crystal & system & functional & distance between the central Zr and the leaving O [angstrom] & imaginary frequency magnitude [cm⁻¹] \\
\hline
second transition state in the aqueous cleavage of the Zr-O bond of Zr(OH)3-OSi(OH)3 (a cluster model of a silicate of Zr) by HF & 3 further explicit waters, etchant at 1 mol/L, a path on which the metal first binds the new group; at this point: 2 H transfers & B3LYP-D4/C-PCM & 2.251 & 664 \\
third transition state in the aqueous cleavage of the Zr-O bond of Zr(OH)2F-OZr(OH)3 (a cluster model of ZrO2) by HF with H3O⁺ & 3 further explicit waters, etchant at 1 mol/L, its parts already together, a path on which the metal first binds the new group; at this point: 2 H transfers & B3LYP-D4/C-PCM & 2.282 & 564 \\